Computed values

Hf2N2Po (space group P42/nmc, no. 137), temperature: 300 | Boltzmann equation in PET-MAD, on a structure that the potential relaxed and DFT didn't | share of the lattice thermal conductivity that is tunnelling between modes at 300 K by the Boltzmann equation in a learned potential 1.65 % | share of the heat-carrying phonons' scattering that is by four-phonon collisions at 300 K by the Boltzmann equation in a learned potential 5.1 % | free path beyond which half of the heat is carried at 300 K by the Boltzmann equation in a learned potential 48.5 nm | lattice thermal conductivity along a at 300 K by the Boltzmann equation in a learned potential 14.54 W/(m K) | lattice thermal conductivity along b at 300 K by the Boltzmann equation in a learned potential 14.54 W/(m K) | lattice thermal conductivity along c at 300 K by the Boltzmann equation in a learned potential 4.01 W/(m K)
Sr2BeSb2 (space group Ibam, no. 72), temperature: 300 | Boltzmann equation in PET-MAD, on a structure that the potential relaxed and DFT didn't | share of the lattice thermal conductivity that is tunnelling between modes at 300 K by the Boltzmann equation in a learned potential 3.93 % | share of the heat-carrying phonons' scattering that is by four-phonon collisions at 300 K by the Boltzmann equation in a learned potential 12.6 % | free path beyond which half of the heat is carried at 300 K by the Boltzmann equation in a learned potential 15.7 nm | lattice thermal conductivity along a at 300 K by the Boltzmann equation in a learned potential 2.64 W/(m K) | lattice thermal conductivity along b at 300 K by the Boltzmann equation in a learned potential 3.41 W/(m K) | lattice thermal conductivity along c at 300 K by the Boltzmann equation in a learned potential 3.83 W/(m K)